{"formula": "tetragonal MgSO₄ (magnesium sulfate)", "sg": "I4̄, no. 82", "xc": "DFT-r2SCAN", "nearest neighbours (S–O) [Å]": 1.47, "nearest neighbours (Mg–O) [Å]": 1.93}
{"formula": "trigonal NiKRbH₆", "sg": "P3m1, no. 156", "xc": "r2SCAN+rVV10", "nearest neighbours (Ni–H) [Å]": 1.50, "nearest neighbours (K–H) [Å]": 2.74, "nearest neighbours (Rb–H) [Å]": 2.82}